Computed values

(10-10)-oriented wurtzite carborundum surface, H-terminated 10.7 Å slab by PBE+rVV10L → E_vac − E_CBM 2.25 eV
Al8As7Bi (Pmm2), Ga on the Al site (site 4 of 6), substitution level 1/16 by PBEsol → calculated maximum gap around the Fermi energy 0.476 eV, calculated energy gap between occupied and unoccupied states 0.476 eV
BiSi2NbO8 (I-4m2), (100) surface, 6.9 Å film by PBE → E_vac − E_CBM 4.52 eV
SnPtS4 (P2/m) by HSE06@PBE → calculated band-gap energy 1.26 eV
NbW2C2N (P3m1) by BLYP → DOS within ~0.4 eV of E_F 0.194 states/eV per atom
BiSb3Te6 (Pm), two-dimensional crystal, 1 ML by PBE+D3(BJ) → valence band maximum below the vacuum level 5.00 eV
(100)-oriented ScVSn2 surface (Pmn21), d_slab = 4.2 Å by PBEsol → DOS within ~0.2 eV of E_F 0.967 states/eV per atom, spin polarization around the Fermi energy 28.30 %, maximum local spin moment 2.223 μ_B
MnFeNi (Pmmm) by MACE-MPA-0 (machine-learned potential) → B_0 128 GPa
ScZr3Si4 (Imm2) by rVV10 → DOS within ~0.4 eV of E_F 0.395 states/eV per atom
SiGe2N4 (Imma) by LDA → E_form -0.76 eV/atom
CaH4CdO4, neutral missing H atom (site 2 of 2) in a sheet, supercell of 20 atoms by PBE → calculated maximum gap around the Fermi energy 2.356 eV, calculated energy gap between occupied and unoccupied states 0.503 eV
MgPbTi2O6 (I4mm) by LDA → hole effective mass m_h* harmonically averaged over directions 0.721 m0